| crystal | case | theory | remark | result |
|---|---|---|---|---|
| monoclinic HfO2(010) slab contacted on both sides by TiN(001) | Ti atom (bonded to 5 N at 2.05 to 2.13 Å and 1 O at 2.14 Å; bonded to the added O; 2.1 Å into the electrode from the electrode's outer plane) at interstitial O (2.3 Å into the electrode from the electrode's outer plane) in a stack | r²SCAN ΔSCF | atoms' shifts narrowly missed their lab check; one small model of the interface; the stack has a lower, rebuilt form; includes a wider rearrangement of the stack; atoms move off their sites | core-level Ti 2p3/2 binding energy (from the Fermi level, calibrated to one measured line) 454.99 eV; core-level Ti 2p binding-energy shift (relative to the mean line inside the electrode without the defect) -0.10 eV |
| Ge(100)-(2×1):H,OH with one of each on every dimer and all OH along the same edge of the row | Ti atom (in Cl3Ti; bonded to 3 Cl, and to O of the surface) of the adsorbed product of the step O-H* + TiCl4 → O-TiCl3* + HCl, surface coverage 0.78 nm⁻² | r²SCAN ΔSCF on r²SCAN+rVV10 geometries | its lab check passed, but had no case like this; its calibration, in a metal, may not carry over; the product may have lower forms; less sure, as electrons probably drifted into a level that the hole pulls down; less sure for a transition metal in a compound | core-level Ti 2p3/2 binding energy (from the vacuum level of the adsorbate-free surface, calibrated to one measured line) 461.88 eV |
| orthorhombic Hf0.5Zr0.5O2 between TiN(111) electrodes with 5.6 more O per nm² | Ti atom (bonded to 3 N at 2.05 to 2.09 Å and 3 O at 2.13 to 2.18 Å; bonded to the added O; in the electrode's outer plane that the polarization points towards) at interstitial O (1.2 Å outside the electrode's outer plane that the polarization points towards) in a stack | LAK ΔSCF on r²SCAN geometries | atoms' shifts narrowly missed their lab check; one small model of the interface; the oxide has a head-to-head domain wall; includes a wider rearrangement of the stack; atoms move off their sites | core-level Ti 2p3/2 binding energy (from the Fermi level, calibrated to one measured line) 454.73 eV; core-level Ti 2p binding-energy shift (relative to the mean line inside the electrode without the defect) -0.29 eV |
| Ti3AlC(001)/monoclinic HfO2(001)/Ti3AlC(001) | Ti atom (bonded to 1 C at 2.08 Å, 4 Al at 2.77 to 2.92 Å and 4 Ti at 2.88 to 2.98 Å; 3.3 Å from the defect's centre; 4.1 Å into the electrode from the electrode's outer plane) at Cl on C's site (0.8 Å into the electrode from the electrode's outer plane) in a stack | LAK ΔSCF on r²SCAN geometries | atoms' shifts narrowly missed their lab check; one small model of the interface; includes a wider rearrangement of the stack; the stack's own moments are left out | core-level Ti 2p3/2 binding energy (from the Fermi level, calibrated to one measured line) 453.97 eV; core-level Ti 2p binding-energy shift (relative to the mean line inside the electrode without the defect) -0.14 eV |
| bare (111)-oriented nickel surface | Ti atom (in C6H18N3Ti; bonded to 3 N, and to 2 Ni of the surface) of the adsorbed product of the step Ti(NMe2)4 → Ti(NMe2)3* + NMe2*, surface coverage 1.20 nm⁻² | PBEsol ΔSCF on r²SCAN+rVV10 geometries | its lab check passed, but had no case like this; its calibration, in a metal, may not carry over; the product may have lower forms; less sure for a transition metal in a compound | core-level Ti 2p3/2 binding energy (from the Fermi level, calibrated to one measured line) 454.85 eV |
| bare (110)-oriented tungsten surface | Ti atom (in Br2Ti; bonded to 2 Br, and to 4 W of the surface) of reacted TiBr4 (split into Br2Ti (on W) and 2 × Br (on W)), surface coverage 0.88 nm⁻² | PBEsol ΔSCF on r²SCAN+rVV10 geometries | its lab check passed, but had no case like this; its calibration, in a metal, may not carry over; other products may be lower; less sure for a transition metal in a compound | core-level Ti 2p3/2 binding energy (from the Fermi level, calibrated to one measured line) 454.15 eV |
| clean TiN(100) slab | surface Ti atom (bonded to 5 N, and to P of the adsorbate; 0.1 Å below the adsorbate-free surface's top heavy atom) beside reacted PCl3 (split into Cl2P (on Ti) and Cl (on Ti)), surface coverage 0.86 nm⁻² | RPBE ΔSCF on r²SCAN+rVV10 geometries | its lab check passed, but had no case like this; its calibration, in a metal, may not carry over; other products may be lower | core-level Ti 2p3/2 binding energy (from the Fermi level, calibrated to one measured line) 454.75 eV |